At the r²SCANh level, Ba2CoRuO6 [P63mc] shows a volume of 13.1 A^3/atom. According to r²SCAN+U, manganese monoxide (MnO) [R3m, No. 160] has a magnetization M of 0.00 Bohr magnetons per atom. At the r2SCAN level, Zr3CoSi3 [C2/m, No. 12] shows a largest atomic magnetic moment of 0.92 Bohr magnetons, a magnetisation μ0M of 0.00 T, a modulus of the electron spin polarization P(EF) of 0.0 % and an energy by which FM order is favored over the best competing order of -13 meV per magnetic atom. At the r2SCAN level, Li2CrO4 [I-42d] shows a magnetization M of 0.00 Bohr magnetons per atom.